{"compound": "NaLi5Sn4", "space_group": "R3m", "method": "r²SCAN", "remark": "metallic, and in good metals electrons carry most of the heat", "bulk over shear modulus": 3.15, "longitudinal sound speed [km/s]": 3.18, "transverse sound speed [km/s]": 1.50, "mean sound speed [km/s]": 1.69, "Debye temperature [K]": 179, "minimum lattice thermal conductivity [W/(m K)]": 0.43}
{"compound": "Nb₆RuAl", "space_group": "Pm3̄", "method": "r²SCAN", "remark": "metallic, and in good metals electrons carry most of the heat", "bulk over shear modulus": 2.28, "longitudinal sound speed [km/s]": 6.08, "transverse sound speed [km/s]": 3.20, "mean sound speed [km/s]": 3.58, "Debye temperature [K]": 413, "minimum lattice thermal conductivity [W/(m K)]": 1.0}
{"compound": "RbCd(CO₃)F", "space_group": "P6̄c2", "method": "r²SCAN", "bulk over shear modulus": 2.54, "longitudinal sound speed [km/s]": 4.15, "transverse sound speed [km/s]": 2.11, "mean sound speed [km/s]": 2.37, "Debye temperature [K]": 284, "minimum lattice thermal conductivity [W/(m K)]": 0.76}
{"compound": "SrYAgIn", "space_group": "F4̄3m", "method": "r²SCAN", "remark": "metallic, and in good metals electrons carry most of the heat", "bulk over shear modulus": 2.91, "longitudinal sound speed [km/s]": 3.43, "transverse sound speed [km/s]": 1.66, "mean sound speed [km/s]": 1.87, "Debye temperature [K]": 183, "minimum lattice thermal conductivity [W/(m K)]": 0.41}
{"compound": "LaMgCuIn", "space_group": "F4̄3m", "method": "r²SCAN", "remark": "metallic, and in good metals electrons carry most of the heat", "bulk over shear modulus": 2.82, "longitudinal sound speed [km/s]": 3.76, "transverse sound speed [km/s]": 1.84, "mean sound speed [km/s]": 2.07, "Debye temperature [K]": 215, "minimum lattice thermal conductivity [W/(m K)]": 0.50}
{"compound": "Gd3Au3Bi4", "space_group": "I-43d", "method": "r²SCAN+rVV10", "bulk over shear modulus": 2.04, "longitudinal sound speed [km/s]": 3.29, "transverse sound speed [km/s]": 1.79, "mean sound speed [km/s]": 2.00, "Debye temperature [K]": 201, "minimum lattice thermal conductivity [W/(m K)]": 0.44}
{"compound": "MgNi4In8", "space_group": "I4/mmm", "method": "r²SCAN", "remark": "metallic, and in good metals electrons carry most of the heat", "bulk over shear modulus": 3.04, "longitudinal sound speed [km/s]": 3.99, "transverse sound speed [km/s]": 1.91, "mean sound speed [km/s]": 2.15, "Debye temperature [K]": 242, "minimum lattice thermal conductivity [W/(m K)]": 0.62}
{"compound": "LaBiO₂Te", "space_group": "I4mm", "method": "r²SCAN", "bulk over shear modulus": 4.13, "longitudinal sound speed [km/s]": 3.46, "transverse sound speed [km/s]": 1.48, "mean sound speed [km/s]": 1.67, "Debye temperature [K]": 179, "minimum lattice thermal conductivity [W/(m K)]": 0.46}